Simulation summary

According to DD-PBE0, oxygen vacancy (V_O) in amorphous indium gallium oxide with In:Ga = 3:1 (EF − E_CBM = 0, Δμ = 0 with respect to ½O2) (remark: a learned potential made the glass; not checked against measurements) has a sample-to-sample standard deviation of the sum of the lowest formation energy and the long-range migration barrier, charge state +2 of 0.24 eV. According to DFT-r2SCAN, interstitial F (F_i) diffusion in tantalum disilicide [P6_222] (highest saddle point along the three-dimensional migration path, F adjacent to 2 Si and 1 Ta) has a nearest F–Si separation of 1.83 angstrom, a nearest F–Ta separation of 2.07 angstrom, a F offset from the nearest ideal Si position of 1.40 angstrom and a site-to-site distance d for the F jump of 2.39 angstrom. According to optB88-vdW//r2SCAN+rVV10, the reaction Hf(NMe2)4 → C8H23HfN4* + H* (by C-H scission; Hf(NMe2)4 = tetrakis(dimethylamido)hafnium) at a full inhibitor layer of iodoethane (bound by EtI → C2H4* + I* + ½ H2; 2.5 per nm²) on Ru(0001) (clean surface) (cell footprint 1.57 nm²) (remark: not checked against measurements) has a ΔE‡ relative to the separated reactants of -0.22 eV, an activation barrier from the adsorbed state of 0.85 eV, a transition-state energy difference between the inhibited and uninhibited surfaces (inhibited − uninhibited, each at its best site) of 2.51 eV and an E(adsorbed products) − E(separated reactants) of -0.43 eV. According to r2SCAN+rVV10, polar Pca2₁ HfO2 containing Gd on 12.5% of cation sites together with compensating O-site vacancies on 3.12% of O sites ((111) film, +2% biaxial strain, one Hf28Gd4O62 SQS) has an average volume per cation of 34.73 Å³, an average polar anion displacement relative to the fluorite structure of 0.220 angstrom and a σ∥ (mean in-plane stress, tensile positive) of 5.5 GPa. At the DFT-HSE06 level, a Si atom (bonded to 3 O at 1.61 to 1.65 Å and 1 N at 1.74 Å; 2.2 Å from the defect's centre; 1.1 Å into the amorphous SiO2 from the interface at the N face (000-1) of GaN) at interstitial H (charge +1; 2.4 Å into the amorphous SiO2 from the interface at the N face (000-1) of GaN) in a stack of SiO2 on the polar faces of GaN (remark: one small model of the interface) shows a ground-state intrinsic atomic orbital charge q_IAO of Si of 1.73 e. At the LAK on r2SCAN geometries level, an O atom (neighbours Zn at 1.98 Å (which has 4 O), In at 2.01 Å (3 O), In at 2.11 Å (5 O); 3.01 Å from the defect) at an O vacancy (charge +1; the missing O was bonded to 3 In; nearest metals In at 1.7 Å, In at 2.2 Å, In at 2.3 Å, Ga at 3.1 Å and Zn at 3.4 Å) in amorphous oxide with a metal composition of In:Ga:Zn = 2:3:1 (remark: not checked against measurements; a learned potential made the glass; this form is never the stable one in HSE06) shows an A_iso(¹⁷O) of -42.0 MHz, an oxygen-17 principal hyperfine parameter A of smallest magnitude of -33.8 MHz, a ¹⁷O hyperfine coupling Ayy (intermediate-magnitude principal value) of -34.0 MHz and a ¹⁷O hyperfine coupling Azz (largest-magnitude principal value) of -58.2 MHz. According to ωB97M-V//r2SCAN+rVV10, the reaction AlCl3(g) → AlCl2* + Cl* (dissociative adsorption) at two neighbouring top atoms (bare C and bare C) on otherwise H-saturated 4H-SiC(000-1) (cell cross-section 0.98 nm² parallel to the surface) (remark: not checked against measurements) has an adsorption energy before reaction (negative if bound) of -3.64 eV. At the transition-state theory on optB88-vdW//r2SCAN+rVV10 level, the reaction [C5H9O2]* + MoO2Cl2 → Cl* + [C5H9O2]MoO2Cl at a full inhibitor layer of pivalic acid (bound by tBuCOOH + OH* → C5H9O2* + H2O; 2.8 per nm²), less one molecule per cell, on amorphous SiO2 film surface with an areal OH density of 4.1/nm² (surface cell area 1.45 nm², p = 10 Pa) (remark: not checked against measurements; one patch of a glass that a learned potential made; the slab has a lower form; with estimated vibrations) shows a log10 of the first-order rate constant for reaction of the adsorbed species, in s⁻¹, at 400 °C of 0.7. At the scalar-relativistic MP2 level, the isolated neutral Ti–Re diatomic system (head-on approach along the lowest potential curve found, at the stated c.m. energy) (remark: not checked against measurements) shows an apsis of the collision at 300 eV of 0.836 angstrom, an apsis of the collision at 1000 eV of 0.624 angstrom and an apsis of the collision at 3000 eV of 0.4472 angstrom. At the r2SCAN ΔSCF on r2SCAN+rVV10 geometries level, a C atom (in C8H10O2Ru; bonded to O and Ru, and to 3 Mo of the surface; one of 2 alike) of the adsorbed product of the step Ru(dmbd)(CO)3 → Ru(dmbd)(CO)2* + CO* (dmbd = 2,3-dimethylbutadiene) on bare Mo(110) slab (surface coverage 0.89 nm⁻²) (remark: not checked against measurements; the product may have lower forms) shows a C 1s core-level shift (CLS), vacuum-referenced by adding the adsorbate-free surface's work function, from the C with bonded neighbors O and Ru in gaseous Ru(dmbd)(CO)3 of -3.84 eV, an initial-state part of the C 1s shift (relative to C bonded to O and Ru in gaseous Ru(dmbd)(CO)3, after adding the adsorbate-free surface's work function) of -0.33 eV and a final-state (screening) part of the C 1s shift (relative to C bonded to O and Ru in gaseous Ru(dmbd)(CO)3, after adding the adsorbate-free surface's work function) of -3.51 eV. According to r2SCAN+rVV10, cation–anion co-doped tetragonal ZrO2 (P42/nmc) with Ga on 6.25% of cation sites and F on 3.12% of anion sites (zero external stress, random alloy modelled by one Zr30Ga2O62F2 SQS) (remark: not checked against measurements) has a tr(ε∞)/3 of 4.95. At the DFT-r2SCAN level, ZnO (P63mc) with Sc on 2.78% of the Zn sites (1.2×10²¹ cm⁻³) (periodic array of neutral dopants, at the undoped r2SCAN lattice, no spin-orbit coupling) (remark: the same calculation in HSE06 missed its lab check) shows a ΔEBM (pristine host, rigid-band model, equal electron density) of 1.353 eV, an electron optical mass (pristine host, rigid-band model, same carrier concentration) of 0.470 m₀ and an unscreened plasma frequency ħω_p (rigid-band model of the undoped host, same electron density) of 1.86 eV. According to HSE06 on r2SCAN geometries, an O atom (bonded to 2 Ga and 2 Zn; 2.66 Å from the defect) at an O vacancy holding two H (charge +2; as one H on metal and a hydroxyl; the missing O was bonded to 2 Ga and 1 Zn; nearest metals Ga at 1.7 Å, Ga at 2.1 Å, Zn at 2.2 Å, Zn at 3.3 Å and Zn at 3.5 Å) in amorphous Ga-Zn oxide (Ga:Zn = 1:1) (remark: such values missed their lab check; a learned potential made the glass) has a ¹⁷O QCC (C_Q) of 2.34 MHz. According to binary-encounter-Bethe (BEB) theory on Hartree-Fock orbitals with an ωB97M-V threshold, gaseous YI3 (name: yttrium triiodide) (remark: not checked against measurements; Hartree-Fock's electronic state may differ from DFT's) has an electron-impact total ionization cross section (TICS) at 10 eV of 0.0783 Å², an electron-impact total ionization cross section (TICS) at 12 eV of 1.94 Å², an electron-impact total ionization cross section (TICS) at 15 eV of 6.24 Å², an electron-impact total ionization cross section (TICS) at 20 eV of 11.4 Å², an electron-impact total ionization cross section (TICS) at 30 eV of 16.7 Å² and an electron-impact total ionization cross section (TICS) at 50 eV of 19.4 Å². According to r2SCAN+rVV10, a free-standing (001) film of 2 cation layers cut from polar orthorhombic (Pca21) Hf0.5Zr0.5O2 (polar axis c, Hf and Zr in alternate planes, with 2 H2O taken up on each face and 1 × (H⁺ taken off on the positive face and H⁺ added on the negative face) per 26 Å² cell) (remark: not checked against measurements) has an average bond length of 3-fold coordinated O at the negative polar surface of 2.11 angstrom, an average Bader charge of O bonded to 3 cations at the negative polar face of -1.32 e, a mean metal–OH distance for OH bonded to 1 metal atom at the negative polar face of 2.10 angstrom, an average Bader charge of OH coordinated to 1 cation on the negatively polarized surface of -0.70 e, an average cation–OH bond length for 2-fold coordinated OH on the negative polar surface of 2.17 angstrom and a mean Bader charge of μ_2-OH on the face at the negative end of the polarization of -0.68 e. According to optB88-vdW//rev-vdW-DF2, the reaction H2* → 2 H* on Al-terminated RuAl(100) precovered with 7.4 Al per nm² (1.07 nm² cell) (remark: the same calculation in rev-vdW-DF2 missed its lab check on clean surfaces' barriers; a stray imaginary mode, so a lower structure may lie near) has a forward activation barrier from the adsorbed reactant of 0.78 eV.